Crystal & Space group & Case & Method & net magnetization [μ_B/atom] \\
\hline
OsCsF$_{6}$ & R$\bar{3}$ & under uniaxial strain of -1.5% in the [1$\bar{1}$00] direction & DFT (r2SCAN) & 0.38 \\